| Formula | Space group | Case | Functional | Remark | Result |
|---|---|---|---|---|---|
| CaMg5Ta2O2N6 | P1 | - | r²SCAN | - | hydrostatic piezoelectric coefficient 10.7 pC/N; largest piezoelectric shear coefficient 65.4 pC/N; largest coupling of a shear thickness vibration 22.8 % |
| ZrScAcBaO6 | #1 | - | r2SCAN, of the electrons alone, at long wavelengths | - | birefringence 0.025; refractive index 2.121 |
| MgSiBP3 | #9 | - | r²SCAN | - | calculated least direct gap 1.95 eV |
| RbLuF4 (rubidium lutetium fluoride) | #63 | - | r²SCAN | - | static permittivity 6.5 |
| TlTaS2 (thallium tantalum sulfide) | #187 | - | r2SCAN+rVV10 | - | energy of formation -1.00 eV per atom |
| KTe2 (potassium telluride) | #15 | - | r2SCAN+rVV10 | - | energy of formation -0.68 eV per atom |
| BaPr5P4 | R-3m | - | r2SCAN+rVV10 | - | energy of formation -1.38 eV per atom |
| Rb3KBa2Cu2 intermetallic | #156 | spin-orbit: if heavy | isotropic Eliashberg theory in r2SCAN | - | superconducting temperature by isotropic Eliashberg theory in r2SCAN, with any correction for spin-orbit coupling 0.0 K |
| KSrAg2Sb2 (potassium strontium silver antimonide) | #164 | - | r²SCAN | - | shear modulus 18 GPa; Young's modulus 46 GPa |
| V6IrSi (vanadium iridium silicide) | #210 | (100) surface | r²SCAN | - | surface energy 2.89 J/m² |
| Sc7S8 (scandium sulfide) | #225 | spin-orbit: if heavy | isotropic Eliashberg theory in r2SCAN | - | superconducting temperature by isotropic Eliashberg theory 0.4 K |
| Cr3Rh2O12 (chromium rhodium oxide) | #60 | - | r2SCAN+U | - | volume 14.1 Å³ per atom |
| Cr2O4F | #15 | - | r²SCAN | - | bulk modulus 50 GPa |
| Na4Pd2O (sodium palladium oxide) | #129 | - | GGA-PBEsol | - | resistivity at 300 K of a square wire 8 nm wide 19.9 μΩ cm |
| Zn2HfTiN4 (zinc hafnium titanium nitride) | #7 | temperature: 300 | Boltzmann equation in PET-MAD, on a structure that the potential relaxed and DFT didn't | - | mean lattice thermal conductivity at 300 K by the Boltzmann equation in a learned potential 19.71 W/(m K); lattice thermal conductivity in its best direction at 300 K by the Boltzmann equation in a learned potential 20.65 W/(m K); lattice thermal conductivity in its worst direction at 300 K by the Boltzmann equation in a learned potential 18.16 W/(m K); ratio of the best direction's lattice thermal conductivity to the worst's at 300 K by the Boltzmann equation in a learned potential 1.14; mean lattice thermal conductivity with one isotope of each element at 300 K by the Boltzmann equation in a learned potential 20.18 W/(m K); mean width of the phonons, as a share of their frequency, at 300 K by the Boltzmann equation in a learned potential 1.16 % |
| thallium antimonide | #225 | (100) surface | r²SCAN | perhaps lowered by a distortion | surface energy 0.28 J/m² |